Calculated properties

| Formula | Case | Method | Remark | Result |
|---|---|---|---|---|
| second transition state in the aqueous cleavage of the Si-Si bond of SiH2(SiH3)-SiH3 (a cluster model of silicon) by OH⁻ | 3 further explicit waters, etchant at 1 mol/L, associative path; at this point: Si-Si breaks | ωB97M-V/SMD//B3LYP-D4 | - | Wiberg bond order (WBO) of the silicon–silicon bond to the leaving group 0.54; IAO charge on the central Si atom 0.64 e; charge of the departing Si atom in the intrinsic atomic orbital basis -0.02 e |
| β-Ga2O3 (space group C2/m) doped with 3.2×10²¹ cm⁻³ F (5.56% substitution on the O sublattice) | charge-neutral periodic doping, site bonded to 3 gallium atoms (1 tetrahedral), cell fixed to the undoped r2SCAN lattice, dopant site symmetry m, no spin-orbit interaction | TASK on r2SCAN geometries | not checked against measurements; another form is close in energy, and other methods may prefer it | E_F − E_C (undoped host with the same number of electrons in jellium) 1.837 eV |
| CHCCC* → CHC* + C2* on Mo(110) | - | harmonic transition-state theory on rev-vdW-DF2 | this method missed its lab check on barriers | 200 °C forward rate constant, log10(k/s⁻¹) 7.3; 300 °C forward rate constant, log10(k/s⁻¹) 8.3; 400 °C forward rate constant, log10(k/s⁻¹) 9.0; 300 °C reverse rate constant per site at unit coverages, log10(k/s⁻¹) 0.2 |
| W at the Σ5 (210)[001] symmetric tilt grain boundary in fcc Cu | sitting substitutionally on Cu positions, solute excess counted as 1.17 solute atoms per nm² | r2SCAN + Landauer transport | this method missed its lab check on pure metals' clean boundaries; may not be converged | RA_doped − RA_clean 0.326 fΩ m²; resistance-area product 0.467 fΩ m²; ⟨R⟩, average electron reflection probability 35.1 %; Landauer G/A 0.7513 ×10¹⁵ S/m² |